Simulation summary

Task: estimate the r²SCAN result for a Ga atom (bonded to 5 O; 3.55 Å from the defect) at interstitial H (charge -1; as H on metal; nearest metals In at 1.8 Å, Zn at 1.9 Å, Zn at 2.1 Å, Zn at 2.3 Å and In at 3.2 Å) in a-InGaZnO4 (cooling rate 3 K/ps) (remark: such values missed their lab check; a learned potential made the glass; usually not the lowest form at this charge; includes a lasting rearrangement of the glass).
Answer: nuclear quadrupole coupling constant C_Q of ⁷¹Ga 12.6 MHz and electric-field-gradient (EFG) asymmetry η 0.51

Task: estimate the LAK on r²SCAN geometries result for a Ga atom (bonded to 4 O; 2.73 Å from the defect) at an O vacancy (charge +2; the missing O was bonded to 2 Ga; nearest metals Ga at 2.4 Å, Ga at 2.7 Å, Ga at 3.0 Å, Ga at 3.3 Å and Ga at 3.5 Å) in glassy Ga2O3 (remark: such values missed their lab check; a learned potential made the glass).
Answer: nuclear quadrupole coupling constant C_Q of ⁷¹Ga -27.9 MHz

Q: What does r²SCAN give for a Ga atom (bonded to 4 O; 3.94 Å from the defect) at an O vacancy (charge +2; the missing O was bonded to 1 In, 1 Ga and 1 Zn; nearest metals Zn at 1.7 Å, Ga at 2.0 Å, In at 2.3 Å, Ga at 2.6 Å and Ga at 2.8 Å) in amorphous mixed oxide of indium, gallium and zinc in the atomic proportions 1:3:2 (remark: such values missed their lab check; a learned potential made the glass)?
A: The nuclear quadrupole coupling constant C_Q of ⁷¹Ga is -14.9 MHz and the electric-field-gradient (EFG) asymmetry η is 0.79.